At the vdW-DF-C09 level, TaS3 in Cmcm shows a density of states within about 0.2 eV of the Fermi energy of 0.223 states/eV per atom.
According to PBEsol+SOC, Ga5CoY in P4/mmm has a density of states within about 0.2 eV of the Fermi energy of 0.271 states/eV per atom.
According to LDA, Bi3CuCo in P6_3mc has a density of states within about 0.2 eV of the Fermi energy of 0.789 states/eV per atom.
According to HSE, LaPtGa2 in Cmmm (-4.5% biaxial strain in the (010) plane) has a density of states within about 0.2 eV of the Fermi energy of 0.366 states/eV per atom.
According to GGA-PBEsol, Al5NAs2Sb2 in R3m has a density of states within about 0.2 eV of the Fermi energy of 0.130 states/eV per atom.
According to SCAN+rVV10, ZrBaP2 in R-3m has a density of states within about 0.2 eV of the Fermi energy of 0.140 states/eV per atom.
At the mBEEF level, LuWF6 in Fm-3m (on the lattice of ScWF6) shows a density of states within about 0.2 eV of the Fermi energy of 1.633 states/eV per atom.
According to rSCAN, Nb4GaC2P in P-6m2 has a density of states within about 0.2 eV of the Fermi energy of 0.359 states/eV per atom.
According to rSCAN, PbSe in Pm-3m has a density of states within about 0.2 eV of the Fermi energy of 0.377 states/eV per atom and an average Fermi velocity of 4.403 10⁵ m/s.
According to r²SCAN+rVV10, CuZnBi in Cmcm has a density of states within about 0.2 eV of the Fermi energy of 0.251 states/eV per atom.
According to r²SCAN, Sn4Ag3 in R-3m (remark: doubtful: the k-mesh, or the interpolation on it, may be too coarse) has a density of states within about 0.2 eV of the Fermi energy of 0.414 states/eV per atom.
According to GGA-PBEsol, In2AgAu in P3m1 (at 4 GPa) has a density of states within about 0.2 eV of the Fermi energy of 0.325 states/eV per atom.
At the optB88-vdW level, CdPbSe2 in P4/mmm (constrained to the PbHgSe2 lattice) shows a density of states within about 0.2 eV of the Fermi energy of 0.330 states/eV per atom.
At the vdW-DF-cx level, Hf2MgB6 in P6/mmm (constrained to the MgNb2B6 lattice) shows a density of states within about 0.2 eV of the Fermi energy of 0.149 states/eV per atom.
At the GGA-PBEsol level, CrW3B4 in Imm2 (uniaxially strained by +1.5% along [100]) shows a density of states within about 0.2 eV of the Fermi energy of 0.458 states/eV per atom, an energy difference ΔE with respect to the unstrained lattice of 2.916 meV/atom and a σ (uniaxial, tension positive) of 6.359 GPa.
At the BLYP level, SnAu3 in Pmmn shows a density of states within about 0.2 eV of the Fermi energy of 0.236 states/eV per atom.
According to MS2, AlNi in P2_13 has a density of states within about 0.2 eV of the Fermi energy of 0.339 states/eV per atom.
At the GGA-PBEsol level, ordered W0.5Mo0.5Pt in Cmmm shows a density of states within about 0.2 eV of the Fermi energy of 0.816 states/eV per atom, an average Fermi velocity of 3.891 10⁵ m/s, a Voigt–Reuss–Hill shear modulus of 162.1 GPa, a Young's modulus (Voigt–Reuss–Hill average) of 415.2 GPa, a ν_H of 0.281 and a v_L (polycrystal) of 5.355 km/s.
At the r²SCAN level, a sheet of Mo4Se3Te5 shows a density of states within about 0.2 eV of the Fermi energy of 0.205 states/eV per atom.
According to r²SCAN, A15 SnTa3 (at 6 GPa) has a density of states within about 0.2 eV of the Fermi energy of 1.054 states/eV per atom.
At the WC level, CaCoSb2 in P4/nmm (at 6 GPa) shows a density of states within about 0.2 eV of the Fermi energy of 0.534 states/eV per atom, a spin polarisation near the Fermi level of 10.16 % and a largest local spin magnetic moment μ_spin of 0.569 μ_B.
According to mBEEF, Ni5B2 in Cmmm has a density of states within about 0.2 eV of the Fermi energy of 0.555 states/eV per atom, a spin polarisation near the Fermi level of -20.44 % and a largest local spin magnetic moment μ_spin of 0.795 μ_B.
According to GGA-PBEsol, CuRuW2 in P4/mmm has a density of states within about 0.2 eV of the Fermi energy of 0.601 states/eV per atom, an average Fermi velocity of 4.751 10⁵ m/s, a Voigt–Reuss–Hill shear modulus of 113.3 GPa, a Young's modulus (Voigt–Reuss–Hill average) of 301.0 GPa, an elastic constant C11 of 370.7 GPa and an elastic constant C12 of 288.8 GPa.
According to LDA, Sn4CSi3 in Amm2 has a density of states within about 0.2 eV of the Fermi energy of 0.102 states/eV per atom.
At the GGA-PBEsol level, V2Ni2Se3S3 in Pm shows a density of states within about 0.2 eV of the Fermi energy of 0.602 states/eV per atom.
At the HSE level, La2PdAl in P4/mmm shows a density of states within about 0.2 eV of the Fermi energy of 0.607 states/eV per atom and an average Fermi velocity of 5.749 10⁵ m/s.
At the LDA level, Mo5W2 in I4/mmm shows a density of states within about 0.2 eV of the Fermi energy of 0.592 states/eV per atom.
According to GGA-PBEsol, Fe3MnSi4 in R3 ((0001) plane strained biaxially by +0.8%) has a density of states within about 0.2 eV of the Fermi energy of 0.796 states/eV per atom, a spin polarisation near the Fermi level of -21.35 %, an energy difference ΔE with respect to the unstrained lattice of 2.083 meV/atom and an average in-plane normal stress (+ tensile, − compressive) of 3.908 GPa.
According to HSE, Al2AgAu6 in Fmmm has a density of states within about 0.2 eV of the Fermi energy of 0.228 states/eV per atom.
At the HSE level, AuCo2Hf2 in P4/mbm shows a density of states within about 0.2 eV of the Fermi energy of 0.477 states/eV per atom.
At the r²SCAN level, L10 IrTi shows a density of states within about 0.2 eV of the Fermi energy of 0.880 states/eV per atom and an average Fermi velocity of 4.481 10⁵ m/s.
At the GGA-PBEsol level, Fe4NbV in F-43m (remark: doubtful) shows a density of states within about 0.2 eV of the Fermi energy of 1.385 states/eV per atom, a spin polarisation near the Fermi level of -0.29 %, a Voigt–Reuss–Hill shear modulus of 114.6 GPa, a Young's modulus (Voigt–Reuss–Hill average) of 291.0 GPa, an elastic constant C11 of 336.9 GPa and an elastic constant C12 of 147.0 GPa.